DFT results

1. trigonal GaAlN2 [P3m1, trigonal]: HSE06 volume 10.9 Å³ per atom
2. monoclinic Cu3VO4 [Cm, monoclinic], spin polarisation off: r2SCAN+U volume 11.5 Å³ per atom